Computed values

## Pa-3 CuS2(110)/Pm-3m NiAl(110)
r²SCAN+rVV10 results
work per unit area to separate the interface into two free surfaces: 1.97 J/m²
shortest film–substrate distance: 2.22 Å
CPD: 0.566 eV